Q: What does r²SCAN give for tetragonal Ga2Fe2LaB [P4/mmm]?
A: The states at the Fermi level per eV per atom of its element (La 5d) is 0.70, the states at the Fermi level per eV per atom of its element (La 4f) is 0.040, the states at the Fermi level per eV per atom of its element (Fe 3d) is 0.40, the states at the Fermi level per eV per atom of its element (Ga 4s) is 0.012, the states at the Fermi level per eV per atom of its element (Ga 4p) is 0.16 and the states at the Fermi level per eV per atom of its element (B 2p) is 0.080.